Task: estimate the r2SCAN+rVV10 result for a single Rh adatom at a close-packed step of Au(100) (remark: this method missed its lab check on barriers; the adatom is metastable, as it's lower once it enters or rearranges the surface; functionals disagree on its spin).
Answer: hop barrier on the terrace at the top of the step 1.073 eV, activation energy for adatom hopping along the foot of the step 0.579 eV, E_a for step descent by hopping (initial state at the upper step edge) 1.300 eV, saddle-point energy for hopping down the step relative to the terrace-diffusion saddle point 0.177 eV, descent saddle-point energy for the exchange mechanism, relative to the upper-edge adsorption site 0.417 eV and Schwoebel barrier for exchange at the step edge (descent saddle less terrace saddle) -0.706 eV

Q: What does transition-state theory on r2SCAN+rVV10 give for one adsorbed Al atom on the bare (110) surface of GaAs (remark: this method missed its lab check on barriers)?
A: The rate constant k_hop(25 °C) per path, easiest direction is 7.6e+08 s⁻¹, the rate constant k_hop(100 °C) per path, easiest direction is 4.1e+09 s⁻¹, the rate constant k_hop(250 °C) per path, easiest direction is 2.8e+10 s⁻¹ and the rate constant k_hop(400 °C) per path, easiest direction is 8.1e+10 s⁻¹.